First-principles data

## aqueous [La(NH3)(OH)(H2O)7]²⁺, tricapped trigonal prismatic, singlet
B3LYP-D4/C-PCM with no outer waters results
maximum harmonic vibrational wavenumber: 3839 cm⁻¹

## [SnCl(OH)4(H2O)]− in water, oct., spin mult. 1
B3LYP-D4/C-PCM with no outer waters results
maximum harmonic vibrational wavenumber: 3819 cm⁻¹

## uncharged aqueous species [Mn(C6H4O2)(H2O)4], octahedral, sextet, ligand bound by 2 phenolic O; ligand, in any protonation state: catecholate
B3LYP-D4/C-PCM with no outer waters results
maximum harmonic vibrational wavenumber: 3839 cm⁻¹

## [Ti(OH)3(H2O)3]⁺(aq), distorted octahedral singlet complex
B3LYP-D4/C-PCM with no outer waters results
maximum harmonic vibrational wavenumber: 3826 cm⁻¹

## aqueous [Cu(NH3)6]²⁺, octahedral, doublet
B3LYP-D4/C-PCM with no outer waters results
maximum harmonic vibrational wavenumber: 3576 cm⁻¹

## aqueous species Sn(C2H8NO)(OH)(H2O)3²⁺, roughly square pyramidal, singlet, ligand bound by 1 alcohol OH, protonated at amine N and coordinated alcohol O; ligand, in any protonation state: ethanolamine
B3LYP-D4/C-PCM with no outer waters results
maximum harmonic vibrational wavenumber: 3845 cm⁻¹

## aqueous [Ce(HO2)3(H2O)3], roughly tricapped trigonal prismatic, doublet, ligand bound by 3 O and 3 OH, protonated at coordinated O ×3; ligand, in any protonation state: peroxide
B3LYP-D4/C-PCM with no outer waters results
maximum harmonic vibrational wavenumber: 3844 cm⁻¹

## uncharged aqueous species [Hf(C2H5NO2)(OH)4(H2O)], distorted octahedral, singlet, ligand bound by 1 carboxyl O, protonated at amine N; ligand, in any protonation state: glycinate
B3LYP-D4/C-PCM with no outer waters results
maximum harmonic vibrational wavenumber: 3847 cm⁻¹

## aqueous [Ni(P2O7)(H2O)4]²⁻, octahedral, triplet, ligand bound by 2 phosphoryl O; ligand, in any protonation state: pyrophosphate
B3LYP-D4/C-PCM with no outer waters results
maximum harmonic vibrational wavenumber: 3826 cm⁻¹

## [Ca(H3SiO4)(H2O)6]⁺(aq), pentagonal bipyramidal, singlet, ligand bound by 1 O, protonated at O ×3; ligand, in any protonation state: silicate
B3LYP-D4/C-PCM with no outer waters results
maximum harmonic vibrational wavenumber: 3855 cm⁻¹

## uncharged aqueous species [ZrF2(OH)2(H2O)2], distorted octahedral singlet complex
B3LYP-D4/C-PCM with no outer waters results
maximum harmonic vibrational wavenumber: 3846 cm⁻¹

## aqueous [Ru(NH3)(OH)(H2O)4]⁺, octahedral, singlet
B3LYP-D4/C-PCM with no outer waters results
maximum harmonic vibrational wavenumber: 3819 cm⁻¹